Computed values

r2SCAN with spin-orbit coupling gives tetragonal cesium gold fluoride CsAuF3 (space group I4/mmm, No. 139) a VBM spin splitting (r2SCAN) of 0.000 meV, a r2SCAN-calculated Rashba SOC parameter α of the VB edge of 0.00 eV Å, a r2SCAN spin splitting at the conduction band minimum of 0.000 meV, a r2SCAN Rashba coefficient α_R at the CBM of 0.00 eV Å and a valley splitting Δ_v of the valence band edge at the r²SCAN level of 0.000 meV. DFT (r2SCAN) predicts that tetragonal calcium chromium fluoride CaCrF4 (space group P4/mcc, No. 124) has an enthalpy of formation of -3.37 eV atom⁻¹. hybrid DFT (HSE06) gives C3H4N2I (space group P-1) a computed smallest direct band-gap energy E_g,dir of 3.47 eV. DFT (r2SCAN) predicts that tetragonal potassium manganese arsenide KMnAs (space group P4/nmm, No. 129) has a ρ of 3.77 g/cm^3, a decomposition energy ΔE_d (compound minus competing phases) of -154 meV/atom and a cohesive energy (E_coh) of 3.01 eV atom⁻¹. r2SCAN+rVV10 gives orthorhombic cesium lutetium selenide CsLu2Se6 (space group Immm, No. 71) a total magnetic moment per atom of 0.00 μB/atom. DFT-PBEsol predicts that orthorhombic PdSn4 intermetallic (space group Ccce, No. 68) (compare: mixture) has a PBEsol band gap of 0.00 eV. DFT (r2SCAN) gives tetragonal KIrCl2F4 (space group P42/mcm, No. 132) a largest local moment of 0.85 Bohr magnetons, a saturation magnetic polarisation J_s of 0.00 T and an E(lowest non-FM order) − E(FM) of -17 meV per magnetic atom. DFT (r2SCAN) predicts that cubic HfOSe (space group P213, No. 198) has an enthalpy of formation of -2.63 eV atom⁻¹.